3C-SiC(110) covered by RuZn3 by r2SCAN -> interface energy 2.19 J/m²
CuAu(101) in contact with Si3N4(0001) (β-silicon nitride type) by r²SCAN+rVV10 with HSE06 band edges -> electron barrier 3.74 eV
monoclinic Ga2Se3(010) on orthorhombic YF3(010) by r²SCAN+rVV10 with HSE06 band edges -> valence offset (film less substrate) 5.29 eV, conduction offset (film less substrate) -2.97 eV
largely disordered Ni3Zr on amorphous HfO2 with 2 O/nm² between them by r2SCAN (remark: a learned potential made the glass; this method failed its lab check) -> effective work function 4.092 eV